Simulation summary

| formula | symmetry | case | theory | remark | result | experiment |
|---|---|---|---|---|---|---|
| ordered Si1.5Ge0.5C3 | Cm, no. 8 | +0.75% isotropic strain within the (100) plane | hybrid DFT (HSE06) | - | unit-cell edge length a 15.59 angstrom; lattice constant b 3.050 angstrom; lattice parameter c 4.443 angstrom; ρ 3.753 g/cm^3; mean nearest-neighbour distance 1.737 angstrom; d_min(C–first shell) 1.613 angstrom | - |
| scheelite-type BaWO4 | I41/a | at 4.5 GPa | DFT (r2SCAN) | - | unit-cell edge length a 5.554 angstrom; lattice parameter c 12.31 angstrom; ρ 6.738 g/cm^3; mean nearest-neighbour distance 1.929 angstrom; d_min(W–first shell) 1.779 angstrom; distance from W to its farthest first-shell neighbor 1.779 angstrom | BaWO4 (tetragonal, I41/a) at ambient pressure: a = 5.614, c = 12.715 Å, density = 6.35 g/cm³ |
| MgCdZnSe3 | Cm | - | PET-OMat-S (machine-learned potential) | - | highest Gamma-point phonon wavenumber of the calculated cell 295.2 1/cm | - |
| Sr2GaO4 | I4/mmm | - | DFT-PBEsol | - | incompressibility 114 GPa | - |
| PdSr2 | I4/mmm, no. 139 | - | DFT-PBEsol | - | elastic Debye temperature θD 169.9 K | - |
| Ba2SbBr | R-3m | - | DFT (r2SCAN) | - | static relative permittivity 14 | - |
| Zn4SSe2Te | Pmm2 | +1.2% shear strain between [100] and [010] | hybrid DFT (HSE06) | without LO-TO splitting | highest-frequency Γ mode without LO–TO splitting 288 1/cm | - |
| SrZn2Ag3 | P6/mmm | - | TM | doubtful: it includes the strain energy of another functional's geometry | E_f -0.2 eV/atom | - |
| Cu2GaInO4 | Pnnm, no. 58 | - | PET-MAD-S 1.6+D3(BJ) (machine-learned potential) | - | lowest zone-center optical phonon frequency (negative if imaginary) 43.15 1/cm; orientation-averaged phonon thermal conductivity at 300 K 8.974 W/mK; mean κ_lat of the monoisotopic crystal at T = 300 K 9.051 W/mK | - |
| Ge2InO7Y | C2, no. 5 | - | DFT (r2SCAN) | - | atomic volume 13 A^3/atom | - |
| PdPt3Zn4 | P4/mmm | on the lattice of PdAu3Zn4 | DFT (r2SCAN) | without LO-TO splitting | highest-frequency Γ mode without LO–TO splitting 169 1/cm | - |
| HBr phase III | Cmc21 | at 1 GPa | HSE06+D3 | - | distance from H to its farthest first-shell neighbor 1.443 angstrom; relative volume change -15.03 % | - |